DFT results

## wurtzite InN (P63mc), Ge on In's site, charge +1
DFT-r2SCAN results
distance from Ge to N (the 4 nearest N): 1.92 Å
stretching force constant between Ge and N (the 4 nearest N): 9.0 eV/Å²

## beta-Si3N4 (P63/m), Ge on Si's site, neutral
DFT-r2SCAN results
distance from Ge to N (the 4 nearest N): 1.83 Å
stretching force constant between Ge and N (the 4 nearest N): 17.0 eV/Å²